hydroxylated α-cristobalite SiO2(101) (single silanols, 4.9 OH/nm²), reaction O-SiHMe(OEt)* + H2O → O-SiHMe(OH)* + EtOH (co-reactant's ligand exchange; following O-H* + SiHMe(OEt)2 → O-SiHMe(OEt)* + EtOH; the grafted Si is bonded to one O of the surface), computational cell spanning 1.63 nm^2
functional: transition-state theory on HSE06-D3(BJ)//r2SCAN+rVV10 with a CCSD(T) cluster correction
remark: r2SCAN+rVV10 missed its lab check on barriers; a higher saddle may lie on the way
log10(k/s⁻¹) from the adsorbed state at 300 °C: -0.2
log10(k/s⁻¹) from the adsorbed state at 400 °C: 1.5

amorphous In-Ga mixed oxide with a molar In-to-Ga ratio of 1:1, nearest metal to an H on metal at an O vacancy holding one H (charge +1)
functional: HSE06 ΔSCF on r2SCAN geometries
remark: not checked against measurements; a learned potential made the glass; without the cell's charged background, about 0.2 eV higher per unit of positive charge; some sites aren't minima in HSE06; some sites include a lasting rearrangement of the glass
In 3d BE shift vs. the defect-free film's In mean (average of 7 In sites): 0.23 eV
min. ΔBE(In 3d) (7 In sites, vs. mean In BE of the defect-free film): -0.20 eV
highest indium 3d binding-energy shift among the 7 sites occupied by indium, with that element's mean in the defect-free film taken as zero: 0.56 eV
In 3d core-level binding energy shift relative to the In average in the defect-free film, averaged over the 3 sites bonded to 4 O and 1 H: 0.34 eV
In 3d core-level binding energy shift relative to the In average in the defect-free film, averaged over the 3 sites bonded to 5 O and 1 H: 0.06 eV